zirconium nitride (ZrN) (space group No. 225), at the lattice parameters of TiN; DFT-LDA; bulk modulus: 718 GPa [expt.: unstrained ZrN (cubic rocksalt, Fm-3m): bulk modulus 249 GPa]
Cd3Al (space group P4/mmm), on the lattice of Ga3Al; SCAN; calculated VBM–CBM gap: 0.00 eV
Ta3VN4O4 (space group No. 8); rSCAN; enthalpy of formation: -1.98 eV/atom
In2CN (space group No. 166); DFT (PBE); elastic-constant Debye temperature TD: 420.6 K
ordered Cd0.5Zn0.5SnO2 (space group No. 44), under 3 GPa; rev-vdW-DF2; atomic volume: 15.6 Å³/atom
ordered PtSi0.25Ge0.75 (space group No. 6), +3% equibiaxial strain in (001), other strain components zero; PET-MAD-S 1.6 (machine-learned potential); energy relative to the unstrained structure: 27.47 meV atom⁻¹; mean in-plane stress (negative in compression): 8.390 GPa
strontium lanthanum aluminum oxide (SrLaAlO4) (space group No. 107); r2SCAN+rVV10; atomic volume: 12.6 Å³/atom
hcp Fe, uniaxially strained by +3% along [11-20]; EAM (force field); minimum optical phonon frequency ω_min at the Γ point (imaginary modes negative): 112.0 cm⁻¹